Calculated properties

r2SCAN molecular dynamics predicts that the recoil ejection of Ga from the surface of reconstructed bare β-Ga2O3(010) (Ga recoil of 15.52 eV, one trajectory, polar 25° from the outward normal, azimuth random among open directions, Ga 0.29 Å below the topmost atom with 4 bonds to surface O atoms, 1.37 nm² cell, 0 K) has a normal translational energy En of Ga at time 9.76 fs of 11.09 eV, a normal translational energy En of Ga at time 19.12 fs of 8.55 eV, a normal translational energy En of Ga at time 29.64 fs of 6.90 eV, a normal translational energy En of Ga at time 41.08 fs of 5.92 eV, a normal translational energy En of Ga at time 55.33 fs of 5.08 eV and a normal translational energy En of Ga at time 68.4 fs of 4.33 eV.